Simulation summary

formula & space group & method & bulk modulus [GPa] \\
\hline
Nd2O2S & P-3m1 & DFT (r2SCAN) & 115 \\